DFT results

We ran r2SCAN meta-GGA on Pd5AlGe (P4/mmm) and found that its Bader partial charge averaged over Pd sites is -0.45 e, its Bader partial charge averaged over Al sites is 1.74 e and its Bader partial charge averaged over Ge sites is 0.50 e.
We ran r2SCAN meta-GGA on Y2Pt2Al3 (C2/m) and found that its Bader partial charge averaged over Y sites is 1.68 e, its Bader partial charge averaged over Pt sites is -3.48 e and its Bader partial charge averaged over Al sites is 1.20 e.
We ran r2SCAN meta-GGA on Ni4Zn (I4/m) and found that its Bader partial charge averaged over Ni sites is -0.07 e and its Bader partial charge averaged over Zn sites is 0.29 e.
When Ag2BiSbSe4 (Imma) is calculated with r2SCAN meta-GGA, the Bader partial charge averaged over Ag sites is 0.41 e, the Bader partial charge averaged over Bi sites is 1.11 e, the Bader partial charge averaged over Sb sites is 0.98 e and the Bader partial charge averaged over Se sites is -0.73 e.
We ran r2SCAN+rVV10 on ZnSnSbP (Cc) and found that its Bader partial charge averaged over Zn sites is 0.50 e, its Bader partial charge averaged over Sn sites is 0.68 e, its Bader partial charge averaged over Sb sites is -0.36 e and its Bader partial charge averaged over P sites is -0.83 e.
When Zr8Ga2C3N3 (P-3m1) is calculated with r2SCAN meta-GGA, the Bader partial charge averaged over Zr sites is 1.80 e, the Bader partial charge averaged over Ga sites is -1.11 e, the Bader partial charge averaged over C sites is -2.08 e and the Bader partial charge averaged over N sites is -1.97 e.
When Fr2SnAt2Cl2 (I4/mmm) is calculated with r2SCAN+rVV10, the Bader partial charge averaged over Fr sites is 0.83 e, the Bader partial charge averaged over Sn sites is 1.15 e, the Bader partial charge averaged over At sites is -0.65 e and the Bader partial charge averaged over Cl sites is -0.76 e.
We ran r2SCAN meta-GGA on BaGe2O5 (Cmce) and found that its Bader partial charge averaged over Ba sites is 1.63 e, its Bader partial charge averaged over Ge sites is 2.48 e and its Bader partial charge averaged over O sites is -1.32 e.
We ran r2SCAN meta-GGA on TlCuTiSe3 (P21/m) and found that its Bader partial charge averaged over Tl sites is 0.62 e, its Bader partial charge averaged over Cu sites is 0.35 e, its Bader partial charge averaged over Ti sites is 1.71 e and its Bader partial charge averaged over Se sites is -0.89 e.
We ran r2SCAN meta-GGA on YAg2Si2 (I4/mmm) and found that its Bader partial charge averaged over Y sites is 1.73 e, its Bader partial charge averaged over Ag sites is -0.37 e and its Bader partial charge averaged over Si sites is -0.49 e.
We ran r2SCAN meta-GGA on ScHfZr4 (Immm) and found that its Bader partial charge averaged over Sc sites is 1.35 e, its Bader partial charge averaged over Hf sites is 0.22 e and its Bader partial charge averaged over Zr sites is -0.39 e.
We ran r2SCAN meta-GGA on CaY4Pd5 (P4/mmm) and found that its Bader partial charge averaged over Ca sites is 1.34 e, its Bader partial charge averaged over Y sites is 1.65 e and its Bader partial charge averaged over Pd sites is -1.59 e.